First-principles data

CdHgSTe (Pmm2)
functional: LDA
average volume per atom: 29 A^3/atom